Q: What does DFT (r2SCAN) give for the Cu$_2$SrSi$_2$(100) surface (I4/mmm) (slab thickness = 8.3 Å)?
A: The N(E) within ~0.2 eV of E$_F$ is 0.364 states/eV per atom.

Q: What does hybrid DFT (HSE06) give for the Ga$_2$STe$_2$(100) surface (Imm2) (slab thickness = 6.2 Å)?
A: The surface energy per unit area is 0.33 J m⁻².

Q: What does MS2 give for YKTe$_4$ (P4/nbm) (remark: doubtful: it includes the strain energy of another functional's geometry)?
A: The ΔE$_f$ is -1.05 eV/atom.

Task: estimate the DFT (PBEsol) result for Mo$_{15}$Si$_2$Sb$_{10}$ (Cm) (dopants close together).
Answer: N(E) within ~0.4 eV of E$_F$ 0.578 states/eV per atom and pairwise interaction energy ΔE$_{int}$ (positive = repulsive) -0.058 eV

Task: estimate the hybrid DFT (HSE06) result for Co2NiTe6 (P-31m) (remark: doubtful: it includes the strain energy of another functional's geometry).
Answer: ΔE$_f$ -0.23 eV/atom

Q: What does DFT (r2SCAN) give for IrLa$_2$ (P$\bar{3}$m1)?
A: The N(E) within ~0.4 eV of E$_F$ is 0.790 states/eV per atom.

Q: What does DFT (r2SCAN) give for the CrW$_2$V$_5$(100) surface (I4/mmm) (slab thickness = 6.3 Å)?
A: The surface energy per unit area is 3.05 J m⁻².

Task: estimate the hybrid DFT (HSE06) result for Br replacing O (Br$_{O}$) (2-fold site) in wolframite-type VInO$_4$ (P2/c) (site fraction 1/16).
Answer: unit-cell edge length a 5.072 Å, b lattice parameter 6.139 Å, cell parameter along the c axis 5.025 Å, mean nearest-neighbor distance d$_{NN}$ of the dopant site 2.517 Å and per-atom volume change ΔV/V$_0$ 14.71 %

Q: What does MACE-MPA-0 (machine-learned potential) give for Au$_4$ZrLi (F$\bar{4}$3m)?
A: The Hill-averaged Poisson ratio is 0.382, the longitudinal sound speed in the polycrystalline material is 3.374 km/s, the shear sound speed (polycrystalline) is 1.475 km/s and the θ$_D$ from the mean sound velocity is 185.2 K.

Task: estimate the WC result for Au$_2$Ca$_2$Ba (Cmc2$_1$).
Answer: N(E) within ~0.4 eV of E$_F$ 0.664 states/eV per atom

Q: What does DFT (PBEsol) give for the NiTaHf$_2$(110) surface (P4/mmm) (slab thickness = 6.6 Å)?
A: The N(E) within ~0.2 eV of E$_F$ is 0.945 states/eV per atom.

Q: What does DFT (r2SCAN) give for substitutional Sb on the Co site (Sb(Co)) in Co1 F6 Ir1 (R3̄) (1 in 4) (remark: doubtful)?
A: The substitution energy is 0.18 eV.

Q: What does hybrid DFT (HSE06) give for the SnPb$_2$Mg$_2$S$_5$(11$\bar{2}$0) surface (R3m) (slab thickness = 5.9 Å)?
A: The electron affinity (EA) is 3.63 eV.

Q: What does hybrid DFT (HSE06) give for the MnYSiN(100) surface (P4/nmm) (slab thickness = 3.6 Å)?
A: The N(E) within ~0.2 eV of E$_F$ is 0.270 states/eV per atom, the spin polarisation near the Fermi level is -28.95 % and the largest on-site spin moment is 3.594 μB.

Q: What does SevenNet-l3i5+D3(BJ) (machine-learned potential) give for an ultrathin sheet of Zr$_3$HfSe$_8$ (R$\bar{3}$m) (2-layer)?
A: The cleavage energy E$_{cl}$ is 0.42 J m⁻².

Q: What does hybrid DFT (HSE06) give for the CdAg$_2$SiS$_3$Se(010) surface (Cm) (slab thickness = 15.7 Å)?
A: The calculated band gap E$_g$ is 2.25 eV.

Task: estimate the hybrid DFT (HSE06) result for a slab model of the (001) surface of Ni$_3$Rh$_2$ (approx. thickness: 13 Å, orientation: {110} (parent cubic basis), substitution: Pt for outermost Ni).
Answer: calculated band gap E$_g$ 0.00 eV

Task: estimate the N12 result for the WNbTa$_2$C$_4$(11$\bar{2}$0) surface (R3m) (slab thickness = 7.8 Å).
Answer: electron work function 3.86 eV

Q: What does DFT (PBEsol) give for Co replacing Cu (CoCu) in Cu$_3$AsS$_4$ (P$\bar{4}$3m) (site fraction 1/12)?
A: The unit-cell edge length a is 5.227 Å, the avg. dopant–NN distance (4 neighbors) is 2.140 Å and the per-atom volume change ΔV/V$_0$ is 0.024 %.

Q: What does PBEsol+SOC give for the U$_2$O$_2$Te(101) surface (I4/mmm) (slab thickness = 11.1 Å) (remark: doubtful)?
A: The N(E) within ~0.2 eV of E$_F$ is 1.792 states/eV per atom.

Task: estimate the DFT (LDA) result for a slab model of the (001) surface of SnAg$_4$Se$_5$ (approx. thickness 8 Å, Zr instead of the outermost Sn).
Answer: calculated band gap E$_g$ 0.00 eV

Task: estimate the WC result for Zr$_3$Hf$_3$GeSi$_2$ (P$\bar{6}$2m).
Answer: N(E) within ~0.4 eV of E$_F$ 0.681 states/eV per atom

Q: What does PET-OMat-S (machine-learned potential) give for Ga substituting for Ge in Mg2GeO4 (Fd-3m) (1 in 8)?
A: The substitution energy is 1.46 eV.

Task: estimate the r²SCAN+D3(BJ)+SOC result for the (101) surface of LaCu2Zn4 (I4/mmm) (12.1 Å film).
Answer: surface energy per unit area 1.76 J m⁻²

Q: What does vdW-DF2 give for TiAl2Cl8 (C2/c)?
A: The largest on-site spin moment is 1.787 μB.

Q: What does BLYP give for the (0001) surface of Y4RuIr2 (R-3m) (15.5 Å film)?
A: The N(E) within ~0.2 eV of E$_F$ is 0.553 states/eV per atom.

Q: What does hybrid DFT (HSE06) give for the PtZr$_2$Mg(110) surface (P4mm) (slab thickness = 4.7 Å)?
A: The N(E) within ~0.2 eV of E$_F$ is 0.773 states/eV per atom.

Q: What does r²SCAN+SOC give for a neutral Zn antisite on the Sr site (ZnSr) in Zn$_4$Y$_3$Sr (P4/mmm) (pure-element reservoirs, 32-atom supercell) (remark: doubtful: it includes the strain energy of another functional's geometry)?
A: The formation energy E$_f$ is 0.80 eV.

Q: What does DFT (r2SCAN) give for the Co$_3$Fe$_4$(0001) surface (R$\bar{3}$m) (slab thickness = 17.0 Å)?
A: The electron work function is 3.98 eV.

Q: What does vdW-DF3-opt1 give for the Cu3Au-type Ir$_3$Ti(311) surface (slab thickness = 6.9 Å)?
A: The calculated band gap E$_g$ is 0.00 eV.

Q: What does hybrid DFT (HSE06) give for Zn replacing Al (ZnAl) (site 1 of 2) in Al$_3$GaP$_4$ (Pmm2) (site fraction 1/12) (remark: doubtful: it includes the strain energy of another functional's geometry)?
A: The substitution energy is 2.07 eV.

Q: What does DFT (r2SCAN) give for Cd$_2$BaLi$_2$SiGe (C2/m) (remark: doubtful: it includes the strain energy of another functional's geometry)?
A: The alloy formation enthalpy from the R$\bar{3}$m parent compounds Li$_2$BaCd$_2$Ge$_2$ and Li$_2$BaCd$_2$Si$_2$ is 0.401 meV atom⁻¹.